Formula  Space group  Functional  ε2^inter(3 eV)  ε2^inter(5 eV)
NbNiP  Pnma, no. 62  r²SCAN  17  9.6